{"formula": "the reaction MoOCl4* → MoCl4* + O* on Mo(321) precovered with 10.8 O per nm²", "case": "1.11 nm² cell", "xc": "RPBE//rev-vdW-DF2", "remark": "the layer rearranges into a higher form than its reference, and a lower one may exist; it may split as it lands; the barrier may be far too high, as the top wasn't joined to the reactant; no saddle, as the path falls straight to the products", "proposed-path barrier height above the adsorbed initial state [eV]": 0.54}
{"formula": "reaction Ru(dmpd)* → Ru* + dmpd* on Ru(10-11)", "case": "dmpd: 2,4-dimethylpentadienyl", "xc": "optB88-vdW//rev-vdW-DF2", "remark": "the same calculation in rev-vdW-DF2 missed its lab check; no saddle, as the path falls straight to the products", "proposed-path barrier height above the adsorbed initial state [eV]": 0.47}
{"formula": "the reaction MoI4* → MoI3* + I* on Si-terminated tetragonal MoSi2(112)", "xc": "r2SCAN+rVV10//rev-vdW-DF2", "remark": "the same calculation in rev-vdW-DF2 missed its lab check; it probably has a faster way to split; no saddle, as the path falls straight to the products; further bonds break past the saddle", "proposed-path barrier height above the adsorbed initial state [eV]": 0.17, "E_max(proposed path) − E(gas-phase reactant) [eV]": -3.32}
{"formula": "AlHCl(ads) → AlCl(ads) + H(ads) on Al-terminated γ-TiAl(110)", "xc": "rev-vdW-DF2", "remark": "this method missed its lab check; no saddle was found on the path", "proposed-path barrier height above the adsorbed initial state [eV]": 0.06}